First-principles data

- aqueous-phase hydrolysis of the Si-C linkage by H₃O⁺ in the Si(OH)₃-CH₃ cluster representing a low-κ organosilicate dielectric, 1 further explicit water, etchant at 1 mol/L, dissociative path: r2SCAN-D4/SMD//B3LYP-D4 (remark: this method missed its lab check; in ωB97M-V/SMD it lies below a neighboring minimum, so is no barrier from that side; with so few waters the separated reactants lie too high, so the etchant seems too reactive) relative free energy of the second transition structure (H transfer) at 25 °C, with the sum of the isolated reactants set to zero 121.7 kJ/mol
- the gas-phase silylation WH2Cp2 + Si2Cl6 → WH(SiCl3)Cp2 + SiHCl3: r2SCAN-D4//ωB97X-D3(BJ) (remark: not checked against measurements; part of the path wasn't followed, so the barrier may be higher) activation enthalpy at 298 K relative to the separated reactants on the singlet surface 80.4 kJ/mol
- Ru(dmpd)2 adsorbed on Ru(10-11), dmpd: 2,4-dimethylpentadienyl: optB88-vdW//rev-vdW-DF2 (remark: the same calculation in rev-vdW-DF2 missed its lab check on binding energies) Gibbs adsorption energy within the harmonic approximation at 200 °C and 10 Pa -0.52 eV, Gibbs adsorption energy within the harmonic approximation at 300 °C and 10 Pa -0.24 eV, Gibbs adsorption energy within the harmonic approximation at 400 °C and 10 Pa 0.04 eV
- Zn₂SnO₄ (P₄₁₂₂):Sb_Sn 25%, 3.1×10²¹ cm⁻³, periodically doped with neutral impurities, r2SCAN cell parameters from before doping, excluding SOC: HSE06 on r2SCAN geometries (remark: this method missed its lab check) theoretical band gap change of the undoped host at the same electron concentration in a jellium background -0.291 eV, blue shift of the absorption edge of the undoped host at the same electron concentration in jellium 1.766 eV, optical effective mass of the undoped host with the same number of electrons added in a jellium background 0.539 m0, unscreened ħω_p (undoped host, same electron count, jellium background) 2.81 eV
- bare β-Si₃N₄ (0001) surface, surface N atom (bonded to 2 Si, and to Ta of the adsorbate; 0.2 Å below the adsorbate-free surface's top heavy atom) beside intact adsorbed TaCl5, coverage = 0.67/nm2: HSE06 ΔSCF on r2SCAN+rVV10 geometries (remark: its lab check passed, but had no case like this; the surface is metastable, as it has a lower form; partly dissociated, with a bond stretched by over 18%; less sure, as electrons probably drifted into a level that the hole pulls down) N 1s BE (vs. E_vac of the adsorbate-free surface, one-point calibration to experiment) 403.68 eV, N 1s chemical shift referenced to the substrate's own N 1s line 1.02 eV
- otherwise H-covered Si(111), band of the antisymmetric Ge-H stretch of GeH3 bonded to Si (2 modes per cell) at the reacting site after the step GeH4(g) → GeH3* + H* (at two neighbouring top atoms (bare Si and bare Si)), 1.2 nm² cell: r2SCAN+rVV10 (remark: not checked against measurements; the product may have lower forms) IR band intensity per simulation cell (electric field along the surface normal) 2.1 km/mol
- gaseous In(NH2)(NHtBu)2, name: amidobis(tert-butylamido)indium: binary-encounter-Bethe (BEB) theory on G0W0 levels//ωB97X-D3(BJ) (remark: not checked against measurements) electron energy at the peak of the ionisation cross section 74 eV
- reaction Ni(CH2CHCH2)(Cp)* → Ni(CH2CHCH)(Cp)* + H* on Ni/Si-terminated NiSi(111) precovered with 2.6 N(CH3)2 per nm², 1.16 nm² of surface per periodic cell: RPBE//rev-vdW-DF2 (remark: the layer rearranges into a higher form than its reference, and a lower one may exist; the barrier may be too low, as DFT didn't follow the whole path; the reactant is unbound in this method, so this means little) E_a from the adsorbed reactant 1.08 eV